Calculated properties

Calculations on B2 RhAl (space group Pm-3m, No. 221) (ε_biax = -2% in the (111) plane) with HSE06 (remark: without LO-TO splitting) yield a maximum zone-center phonon frequency (no LO-TO splitting) of 317 cm⁻¹.
With HSE06, we obtain for Ga3AlN3Sb (space group Cm, No. 8) (+2.4% biaxial (001) strain at constant perpendicular cell length) a strain energy Es of 15.41 meV/atom and a direction-averaged in-plane stress σip (positive for tension) of 6.756 GPa.